First-principles data

Formula	Space group	System	Method	Remark	Volume [Å³/atom]
ZrGe2O6	P-31m	-	MACE-MPA-0 (machine-learned potential)	-	10.9
YTa7O19	P-6c2	-	PET-OMAD-S+D3(BJ) (machine-learned potential)	-	12.1
trigonal IrAg2CuAl4	P3m1, trigonal	+1.5% biaxial strain parallel to (0001)	BEEF-vdW	-	16.6
rhombohedral TiIrO3	R-3m, rhombohedral	-	PET-OMat-S (machine-learned potential)	-	11.4
monoclinic Na2AgBiS4	P2, monoclinic	-	PET-OMAD-S (machine-learned potential)	-	21.5
tetragonal BaPt2P	I41/amd, tetragonal	+4.5% biaxial strain parallel to (110)	HSE06 hybrid DFT	-	26.9
tetragonal ordered CoPdSb0.5As0.5	P4mm, tetragonal	-	SevenNet-l3i5 (machine-learned potential)	-	15.1
tetragonal CaMgNiGa2	P4/mmm, tetragonal	at p = 6 GPa	PET-MAD-S 1.6 (machine-learned potential)	-	18.3
orthorhombic Y4Al5Zn	Amm2, orthorhombic	under uniaxial strain of +0.5% in the [100] direction	r2SCAN meta-GGA	-	22.4
FePtNi14	Amm2	-2.25% biaxial strain in the (100) plane	EAM (force field)	-	10.7
monoclinic Ca2V3O8	C2/m, monoclinic	+0.75% biaxial strain parallel to (001)	r2SCAN meta-GGA	-	11.9
orthorhombic Nb2MoVS8	Pmm2, orthorhombic	-	r2SCAN+D3(BJ)-ATM	-	18.9
trigonal Hf2SnSSe5	P3m1, trigonal	+1% biaxial strain parallel to (0001)	rev-vdW-DF2	-	25.3
Cu7Co	I4/mmm	-	DFT (PBEsol)	-	11.3
tetragonal Nb2CrRh	P4/mmm, tetragonal	-	PET-OMat-S (machine-learned potential)	-	15.6
rhombohedral Zr3PO	R3c, rhombohedral	R3 atomic arrangement with 100% mixed pairs	SevenNet-l3i5 (machine-learned potential)	doubtful: it relaxed to a cell whose proportions differ from the given one's by over 8%	17.3